DFT results

Mg3ZnO4 [Pmm2] (+0.75% biaxial strain in the (010) plane) was studied in DFT (PBEsol), where its strain-induced change in total energy equals 0.862 meV/atom and its average in-plane stress (tensile positive) equals 1.820 GPa.
Within PBE+U, Tl2Co2B2O7 [P-31c] is found to have a magnetic moment of 0.0 μB per atom.
GeBi2SeTe3 [Imm2] was studied in DFT (PBEsol), where its heat of formation equals -0.1 eV/atom.
AgTaO3 [Pm-3m] was studied in DFT (PBEsol), where its electron effective mass equals 0.32 mₑ.
Within DFT-LDA, TaWSe2S2 [P3m1] is found to have a N(E) within ~0.2 eV of EF of 0.429 states/eV per atom.
Within GW (G₀W₀@PBE), Zn2PI [P3m1] is found to have a computed electronic band gap of 1.7 eV.
tungsten molybdenum sulfide (WMo2S6) [P3m1] (-1% uniaxial deformation along [11-20]) was studied in PET-OMAD-S+D3(BJ) (machine-learned potential), where its strain-induced change in total energy equals 1.252 meV/atom and its σ_uniaxial (tensile > 0) equals -2.428 GPa.
lithium yttrium tantalum oxide (Li4YTaO6) [C2] was studied in DFT (PBEsol), where its softest optical mode frequency at q = 0 (negative if unstable) equals 96.07 1/cm.